Simulation summary

Crystal	Space group	Case	Theory	Remark	Result
single Ir adatom at an Cu-substituted B-type step of Ir(111), with every second edge atom replaced by Cu	-	-	transition-state theory on RPBE with r2SCAN+rVV10's prefactor	the same calculation in r2SCAN+rVV10 missed its lab check on barriers; the adatom is metastable, as it's lower once it enters or rearranges the surface; the added element's arrangement is assumed	rate constant k(25 °C) per path for hops along the step's lower edge 57 s⁻¹; rate constant k(100 °C) per path for hops along the step's lower edge 7100 s⁻¹; rate constant k(250 °C) per path for hops along the step's lower edge 1.8e+06 s⁻¹; rate constant k(400 °C) per path for hops along the step's lower edge 3.8e+07 s⁻¹
a-In-Sn-Zn-O (In:Sn:Zn = 3:1:2) containing an H_i defect	-	charge -1, with H bonded to In at 1.97 Å, In at 1.97 Å, In at 2.22 Å, and 2.34 Å from the nearest O	r2SCAN meta-GGA	a learned potential made the glass; this method's wavenumbers just missed their lab check	highest harmonic vibrational frequency of H 1418 cm⁻¹; Bader charge on H -0.48 e
amorphous HfO2 between W(110) electrodes with 6.2 more O per nm²	-	model's 26 Hf atoms bonded to seven O in the amorphous HfO2 in a stack	PBEsol on r2SCAN geometries	atoms' shifts narrowly missed their lab check; one small model of the interface; the stack has a lower, rebuilt form; the shift's zero is unsure by a few tenths of an eV; the frozen core made Hf's shifts 21% too large in test molecules	mean Hf 4f binding energy shift in the initial-state approximation, relative to the average binding energy in amorphous HfO2 at 3–5.5 Å from the metal 0.06 eV; lowest initial-state Hf 4f chemical shift referenced to the mean peak position in amorphous HfO2 between 3 and 5.5 Å from the metal -0.24 eV; maximum initial-state Hf 4f core-level shift relative to the mean line in amorphous HfO2 3 to 5.5 Å from the metal 0.42 eV
gold in place of an copper atom in amorphous Cu50Ta50	-	mean over sites	RPBE on r2SCAN geometries	the same calculation in r2SCAN missed its lab check; a learned potential made the glass; only 2 sites gave a value; sites were chosen for an easy hop of the host's atom	Q − Q_self for the vacancy hop, with Cu as the self-diffusing atom (barrier difference less binding) -0.27 eV
amorphous Ga2O3	-	O atom (neighbours Ga at 1.86 Å (which has 5 O), Ga at 1.90 Å (5 O), Ga at 1.91 Å (4 O)), defect-free, quenched sample 1, 1 eV broadening, energy scale calibrated to ZnO's measured peak	LAK with a full core hole on r2SCAN geometries	not checked against measurements; a learned potential made the glass	peak absorption cross section at the oxygen K edge (1st peak out of 3) 1.41 Mb; X-ray absorption cross-section σ at the 2nd of 3 O K-edge peaks 0.77 Mb; absolute height of the 3rd of 3 oxygen K-edge absorption peaks 0.75 Mb
amorphous SiO2 with 4.1 OH per nm²	-	reaction Mo(MeCp)(CO)2(NO) → Mo(MeCp)(CO)(NO)* + CO (Mo(MeCp)(CO)2(NO) = dicarbonyl(methylcyclopentadienyl)(nitrosyl)molybdenum), 1.45 nm² cell	ωB97M-V//r2SCAN+rVV10	r2SCAN+rVV10 missed its lab check on barriers; a lower path may exist; one patch of a glass that a learned potential made; the slab has a lower form	reaction barrier from the adsorbed state 1.85 eV; E_TS relative to the separated reactants 0.51 eV
single ruthenium adatom on W(110) whose surface layer is a quarter Ge	-	-	transition-state theory on r2SCAN+rVV10	not checked against measurements; the added element's arrangement is assumed; the prefactor is assumed, and may be tenfold off	adatom-surface atom exchange rate per path at 25 °C 4.8e+08 s⁻¹; adatom-surface atom exchange rate per path at 100 °C 2.6e+09 s⁻¹; adatom-surface atom exchange rate per path at 250 °C 1.7e+10 s⁻¹; adatom-surface atom exchange rate per path at 400 °C 4.9e+10 s⁻¹
hydrolytic cleavage by liquid water of the Si–N bond in Si(OSiH3)2(OH)-NHSiH3 (a molecular model of SiO_xN_y)	-	3 further explicit waters, in pure water, associative path	LC-ωPBE-D3(BJ)/SMD//B3LYP-D4	this method missed its lab check	ΔG(separated reactants → reactant complex) at 25 °C 11.6 kJ/mol; ΔG_TS1 relative to the sum of the isolated reactants (Si–O bond making, T = 25 °C) 51.3 kJ/mol; Gibbs free energy at 25 °C of adduct intermediate Int1 referenced to the infinitely separated reactants 48.8 kJ/mol; Gibbs energy ΔG of the 2nd intermediate (addition complex) relative to the infinitely separated reactants at 25 °C 81.2 kJ/mol; relative free energy ΔG of the adduct INT3 at 25 °C with the separated reactants as reference 23.9 kJ/mol; ΔG of the product complex vs. separated reactants (25 °C) -13.8 kJ/mol
rutile TiO2/SiO2 (001) superlattice	-	3 and 1 cation planes in turn, stress-free, space group Amm2, the ideal rutile cell's axes a ≤ b	r2SCAN+rVV10	not checked against measurements; the cell is polar, so this may be a frozen ferroelectric's response; undoped rutile TiO2 comes out much too soft	ionic polarization calculated from formal charges 19.3 μC cm⁻²
hydroxylated α-Al2O3(0001), with 15.3 bridging OH per nm²	-	loss peak (mostly the O-H stretch of OH bonded to two Al; the higher in wavenumber of 2 such) in the infrared difference spectrum (after less before, reacting groups only, field normal to the surface, 20 cm-1 line width) of the step O-H* + HfCl4 → O-HfCl3* + HCl, 1.4 nm² cell	r2SCAN+rVV10	not checked against measurements; the product may have lower forms	loss of infrared intensity per cell, expressed as that of a single line of equal height 25 km/mol
monoclinic diarsenic triselenide	P21/c	tantalum interstitial defect	r2SCAN+rVV10 with HSE06 band edges	a lower state may be missing; spin-orbit coupling matters here, and is left out; less sure for a partly filled d or f shell; a charge may not be stable; an unsure finite-size correction	transition level (4+/+) above E_v 0.27 eV; transition level (4+/+) below E_c 1.73 eV
nitrogen incorporated in place of oxygen in the amorphous InGaZnO4 network	-	at an O site originally bonded to In at 2.05 Å, In at 2.06 Å, In at 2.12 Å, Fermi level at the conduction band minimum, against ½N2 and ½O2	HISS	a learned potential made the glass; not checked against measurements, and a related check on crystals missed; one site in one model; includes a lasting rearrangement of the glass	ΔE_f (charge +1) 6.31 eV
bare Ru(0001)	-	gain peak (mostly the O-H stretch of OH bonded to three Ru) in the infrared difference spectrum (after less before, reacting groups only, field normal to the surface, 20 cm-1 line width) of the step H2O → OH* + H* (H2O dissociates at a bond to H), 1.0 nm² cell	r2SCAN+rVV10	such values missed their lab check in r2SCAN+rVV10; the product may have lower forms	harmonic wavenumber 3760 cm⁻¹
hexagonal La2O3	P-3m1	vacancy of O, on the O site with 6 La neighbours at a mean 2.73 Å, net spin 0 μB at charge +2 and 1 μB at charge +1, in a metastable form at charge +2	r2SCAN meta-GGA	the host also self-traps holes; such barriers missed their lab check, and real ones can be far lower	E_b,p (classical, CC diagram, q = +1 before capture) 1.07 eV; Marcus activation energy for hole capture by the defect in charge state +1 0.66 eV
inward diffusion of H at the Si-terminated CoSi2(111) surface	-	2.0 H atoms/nm², from its most stable site up to 2.58 Å deep to that 2.58 to 5.16 Å deep	BEEF-vdW on rescaled rev-vdW-DF2 geometries	not checked against measurements; the thin clean slab is slightly more stable with its upper planes slid	zero-point-exclusive overall barrier height 0.29 eV
gas-phase reaction Al(C2H5)2I → Al(C2H5)(CH2)I + CH3	-	-	r2SCAN-D4//PBE0-D3(BJ)	not checked against measurements	reaction enthalpy at 298 K 312.7 kJ/mol
single gas-phase pair of neutral Ni and Ta atoms	-	lowest electronic state found, classical scattering by the repulsive part of the potential, Ta striking Ni at rest, by laboratory energy	scalar-relativistic r2SCAN	not checked against measurements	nuclear stopping cross-section ε_n at an incident energy of 408 eV 596 eV Å²; nuclear stopping cross-section ε_n at an incident energy of 1225 eV 1190 eV Å²; nuclear stopping cross-section ε_n at an incident energy of 4083 eV 2340 eV Å²; nuclear stopping cross-section ε_n at an incident energy of 12249 eV 3960 eV Å²
aqueous conversion of [Ru(OH)4(H2O)2] (octahedral, triplet) to [Ru(OH)4(H2O)] (trigonal bipyramidal, singlet)	-	balanced by liquid water	ωB97M-V/SMD//B3LYP-D4 with no outer waters	not checked against measurements	change in standard Gibbs free energy at 25 °C -3.7 kJ/mol
4H-SiC	P63mc	Ti on Si's site next to a vacancy of Si, 4H polytype, charge -2, spin 1, on the hexagonal site of Si and the quasi-cubic site of Si, about Cs symmetry, nucleus: Si with 4 C at 1.84 to 1.90 Å, 3.7 Å from the atom with the most spin, mean of 2 alike	DD-PBE0 on HSE06 geometries	the isotropic part lacks core polarization	²⁹Si Fermi contact term 10.5 MHz; axial component b of the ²⁹Si hyperfine tensor (A∥ = a + 2b) -0.43 MHz
hydroxylated monoclinic ZrO2(-111), with 4.5 bridging OH per nm²	-	surface O atom (bonded to Zr, and to Zr of the adsorbate; accepting an H bond from O; 0.4 Å above the adsorbate-free surface's top heavy atom) beside the adsorbed product of the step O-Zr(NEtMe)3* + H2O → O-Zr(NEtMe)2(OH)* + HNEtMe (earlier: Zr(NEtMe)4 binds at O-H and loses NEtMe as HNEtMe), coverage 0.75 per nm²	HSE06 ΔSCF on r2SCAN+rVV10 geometries	its lab check passed, but had no case like this; the product may have lower forms	O 1s XPS peak position on a binding-energy scale zeroed at the adsorbate-free surface's vacuum level and calibrated with one measured line 534.43 eV; O 1s relative binding energy (substrate line set to zero) -0.20 eV
Mo2Ni6P3	Pmmn	r2SCAN structure, axes a < c < b	r2SCAN meta-GGA	-	resistivity–mean free path product for transport along a, constant-λ approximation 16.7 ×10⁻¹⁶ Ω m²; ρλ along the b axis at constant λ 28.9 ×10⁻¹⁶ Ω m²; product of bulk resistivity and electron mean free path for current along c, with constant mean free path 23.2 ×10⁻¹⁶ Ω m²; ρλ (constant λ, from direction-averaged σ) 21.8 ×10⁻¹⁶ Ω m²
single gas-phase pair of neutral Tc and Ag atoms	-	lowest electronic state found, relative to the separate atoms	scalar-relativistic ωB97M-V	not checked against measurements	interaction energy at a separation of 1.4 Å 35.81 eV; interaction energy at a separation of 1.5 Å 23.71 eV; interaction energy at a separation of 1.6 Å 15.85 eV; interaction energy at a separation of 1.8 Å 6.400 eV; interaction energy at a separation of 2 Å 1.977 eV; interaction energy at a separation of 2.2 Å -0.118 eV
hexagonal wurtzite Al0.75Sc0.25N having Be on 18.8% of its cation sites and compensating vacancies on 6.25% of its N sites	-	stress-free, one quasi-random Al27Sc12Be9N45 cell, uniform polarization reversal through the layered hexagonal structure	HSE06 on r2SCAN+rVV10 geometries	not checked against measurements	polarization switching barrier 95.5 meV per formula unit
ordered Ga0.125Al0.875N	Cm	lanthanum dopant on a gallium site, an ordered alloy	r2SCAN with HSE06 band edges + a polaron self-interaction correction	less sure for a partly filled d or f shell; the host's gap may be too narrow	donor level (+/0) above E_v 0.94 eV; donor level (+/0) below E_c 4.29 eV
the aqueous half-reaction [Co(H2O2)(O2)(H2O)4]⁺ + e⁻ ⇌ [Co(HO2)2(H2O)3] + H2O	-	ligand, in any protonation state: peroxide	ωB97M-V/SMD//B3LYP-D4 with no outer waters and a literature proton hydration energy	this method missed its lab check; the method's mean absolute error on like measurements is 0.49 V; a ligand is largely a radical, so the oxidation state is only formal	standard electrode potential vs SHE 0.57 V
amorphous In-Ga-Zn oxide (In:Ga:Zn = 10:1:1)	-	O atom (neighbours Zn at 1.98 Å (which has 5 O), In at 2.13 Å (6 O), In at 2.15 Å (6 O), In at 2.22 Å (7 O)), defect-free, quenched sample 3, 1 eV broadening, energy scale calibrated to ZnO's measured peak	LAK with a full core hole on r2SCAN geometries	such values missed their lab check; a learned potential made the glass	rising-edge energy at 0.25 Mb in the O K-edge absorption spectrum 531.74 eV; normalized first moment of the O K-edge XAS spectrum over 528–548 eV 538.65 eV; oxygen K-edge absorption peak energy (1st of 2 peaks) 534.1 eV; hν at the 2nd of 2 O K-edge absorption maxima 539.4 eV
amorphous phase of In-Ga-Zn-O with 2:1:1 cation stoichiometry	-	Zn atom (bonded to 4 O; 3.72 Å from the defect) at interstitial H (charge -1; as a hydroxyl; nearest metals Ga at 2.4 Å, Ga at 2.7 Å, In at 2.7 Å, Ga at 2.8 Å and Ga at 3.1 Å)	r2SCAN meta-GGA	not checked against measurements; a learned potential made the glass; the structure isn't a minimum in HSE06; it may ionize in a larger cell; metals trap two of the electrons, and in HSE06 such forms are almost never as stable as charge +1; without the cell's charged background, about 0.2 eV higher per unit of positive charge; with the core hole its sign may differ	initial-state Zn 1s core-level binding energy shift relative to the Zn average in the defect-free film 0.16 eV; Zn 1s binding energy shift without final-state effects, relative to the same atom in the absence of the defect 0.01 eV
aqueous equilibrium [Fe(CN)5(H2O)]³⁻ + CN⁻ ⇌ [Fe(CN)6]⁴⁻ + H2O	-	ligand, in any protonation state: cyanide	LC-ωPBE-D3(BJ)/SMD//B3LYP-D4 with no outer waters	the same calculation in ωB97M-V/SMD missed its lab check; the method's mean absolute error on like measurements is 8.8 log units; a species may have a lower form	log K for binding at 25 °C 12.9
one Sb atom on free-standing single-layer 1H-MoS2 with 3 vacant S columns around one ring	-	-	RPBE on r2SCAN+rVV10 geometries	not checked against measurements; leaving the opening costs more	activation energy for penetration of the sheet from the site where it lands 2.23 eV
third intermediate in the aqueous cleavage of the Si-N bond of Si(NH2)3-NHSi(OH)3 (a cluster model of silicon nitride) by OH⁻	-	3 further explicit waters, etchant at 1 mol/L, associative path; at this point: adduct	B3LYP-D4/C-PCM	-	length of the Si–N bond to the leaving group 1.958 Å; Si–O distance to the incoming group 1.668 Å; entering group–reaction centre–leaving group bond angle 92 degrees
the reaction CH3C(CH3)(O)NC(CH3)N* → CH3C(CH3)O* + CH3C(N)N* on Cu(111)	-	-	optB88-vdW//rev-vdW-DF2	the same calculation in rev-vdW-DF2 missed its lab check; the top lies below the separated reactants or products	E_TS − E_IS, with the adsorbed reactant as initial state 0.96 eV
amorphous gallium-zinc oxide (1:2 Ga:Zn)	-	O atom (bonded to 1 Ga and 3 Zn at 1.87 to 2.18 Å), defect-free, quenched sample 1	HSE06 on r2SCAN geometries	such values missed their lab check; a learned potential made the glass	nuclear quadrupole coupling constant C_Q of ¹⁷O 1.75 MHz